Calculations on the elementary step Rh(acac)3* → Rh(acac)2* + acac* on Rh(111) with 3.8 CO nm⁻² preadsorbed (1.57 nm² cell, acac: acetylacetonate) with optB88-vdW//rev-vdW-DF2 (remark: the same calculation in rev-vdW-DF2 missed its lab check on clean surfaces' barriers; DFT didn't follow the whole path; the clean surface's value is doubtful) yield a coverage-induced shift of the transition-state energy from its clean-surface value, both relative to the gas phase of -0.21 eV. With RPBE//rev-vdW-DF2, we obtain for the reaction Ni(iPr-dad)2* → Ni(CH3CH(CH3)NCHCHNC(CH3)CH3)(iPr-dad)* + H* on Ni/Si-terminated NiSi(111) precovered with 1.3 N(CH3)2 per nm² (1.54 nm² cell, iPr-dad: 1,4-diisopropyl-1,4-diazabutadiene) a coverage-induced shift of the transition-state energy from its clean-surface value, both relative to the gas phase of 0.89 eV. With optB88-vdW//rev-vdW-DF2, we obtain for the reaction SiH3Cl* → SiH2Cl* + H* on Si-terminated CoSi2(111) precovered with 5.4 Co per nm² (1.12 nm² cell) (remark: the same calculation in rev-vdW-DF2 missed its lab check on clean surfaces' barriers; it binds differently on the clean surface; DFT didn't follow the whole path; the clean surface's value is doubtful; the top lies below the separated reactants or products) a coverage-induced shift of the transition-state energy from its clean-surface value, both relative to the gas phase of -2.23 eV. With optB88-vdW//rev-vdW-DF2, we obtain for the loss of one H atom from adsorbed CH3CH2I to the Mo(110) surface, leaving CH3CHI* and H*, at an oxygen precoverage of 10.7 atoms per nm² (1.12 nm² cell) (remark: the same calculation in rev-vdW-DF2 missed its lab check on clean surfaces' barriers; the layer has a lower arrangement that the search missed; the layer rearranges into a higher form than its reference, and a lower one may exist; the clean surface's value is doubtful; further bonds break past the saddle) a coverage-induced shift of the transition-state energy from its clean-surface value, both relative to the gas phase of 0.99 eV. Calculations on the reaction H2* + Cl* → HCl* + H* on Si-terminated PtSi(011) (axes b < a < c) precovered with 6.3 Cl per nm² (1.58 nm² cell) with r²SCAN+rVV10//rev-vdW-DF2 (remark: the same calculation in rev-vdW-DF2 missed its lab check on clean surfaces' barriers) yield a coverage-induced shift of the transition-state energy from its clean-surface value, both relative to the gas phase of 1.20 eV. With RPBE//rev-vdW-DF2, we obtain for the SiCl3–H bond-breaking step SiHCl3* → SiCl3* + H* on Si-terminated t-MoSi2(112) with 8.1 CO nm⁻² preadsorbed (1.24 nm² cell) (remark: the layer has a lower arrangement that the search missed; the surface itself rearranges; counts from the reactant's rearranged layer; the top may be too high, as its layer is in a higher form than the reactant's; may include a further rebuilding of the surface; only an estimate, as no saddle converged) a coverage-induced shift of the transition-state energy from its clean-surface value, both relative to the gas phase of 0.05 eV. With rev-vdW-DF2, we obtain for SiCl4* → SiCl3* + Cl* on Si-terminated IrSi(011) (b < a < c) with 10.2 P nm⁻² preadsorbed (1.57 nm² cell) (remark: this method missed its lab check on clean surfaces' barriers; DFT didn't follow the whole path; it binds differently on the clean surface) a coverage-induced shift of the transition-state energy from its clean-surface value, both relative to the gas phase of -0.04 eV. With RPBE//rev-vdW-DF2, we obtain for the WOCl4* + H* → WOCl3* + HCl* step on Si-terminated WSi2(112) (tetragonal phase) at 7.2 nm⁻² H precoverage (1.24 nm² cell) (remark: the barrier may be too high, as the path starts above the reactants' lowest state; the layer rearranges into a higher form than its reference, and a lower one may exist; the clean surface's value is doubtful; the barrier may be too low, as DFT didn't follow the whole path; the clean surface was searched harder than the layer; DFT didn't follow the whole path; further bonds break past the saddle) a coverage-induced shift of the transition-state energy from its clean-surface value, both relative to the gas phase of 1.33 eV. With RPBE//rev-vdW-DF2, we obtain for the reaction Ru(Me-amd)2(CO)2* → Ru(Me-amd)2(CO)* + CO* on Ru(0001) precovered with 3.8 NH per nm² (1.59 nm² cell, Me-amd: N,N'-dimethylacetamidinate) (remark: the clean surface was searched harder than the layer; it binds differently on the clean surface) a coverage-induced shift of the transition-state energy from its clean-surface value, both relative to the gas phase of 1.27 eV. With r²SCAN+rVV10//rev-vdW-DF2, we obtain for the splitting of adsorbed SiH3N(CH3)2 into adsorbed SiH2N(CH3)2 and one hydrogen adatom on Si-terminated Mo3Si(110) with silicon predeposited at an areal density of 8.9 atoms/nm² (1.35 nm² cell) (remark: the same calculation in rev-vdW-DF2 missed its lab check on clean surfaces' barriers; it binds differently on the clean surface) a coverage-induced shift of the transition-state energy from its clean-surface value, both relative to the gas phase of 1.57 eV. With optB88-vdW//rev-vdW-DF2, we obtain for the reaction Ir(cod)(Cp)* + O* → Ir(cyclo[CCHCHCHCH])(cod)* + OH* on Ir(211) precovered with 7.7 O per nm² (1.82 nm² cell, cod: 1,5-cyclooctadiene) (remark: the same calculation in rev-vdW-DF2 missed its lab check on clean surfaces' barriers; the barrier may be too low, as DFT didn't follow the whole path; the clean surface was searched harder than the layer; it binds differently on the clean surface; the clean surface's cell may differ in width) a coverage-induced shift of the transition-state energy from its clean-surface value, both relative to the gas phase of 2.14 eV. With optB88-vdW//rev-vdW-DF2, we obtain for the reaction ScCp3* → Sc(cyclo[CCHCHCHCH])Cp2* + H* on Al/Sc-terminated Al3Sc(111) precovered with 2.5 (Cp) per nm² (2.03 nm² cell) (remark: the same calculation in rev-vdW-DF2 missed its lab check on clean surfaces' barriers; the surface itself rearranges; only an estimate, as no saddle converged) a coverage-induced shift of the transition-state energy from its clean-surface value, both relative to the gas phase of 0.17 eV.